Calculated properties

r2SCAN run on Ta2WVC4 [Amm2] (remark: doubtful) finished: phonon-limited resistivity at 300 K = 94.7 μΩ cm
r2SCAN run on MgYZr2C [P4/mmm] finished: phonon-limited resistivity at 300 K = 46.0 μΩ cm
r2SCAN run on SrPdAu4 [P-6m2] finished: phonon-limited resistivity at 300 K = 13.2 μΩ cm
r2SCAN run on SrLaYAg [P4mm] (remark: doubtful) finished: phonon-limited resistivity at 300 K = 168.4 μΩ cm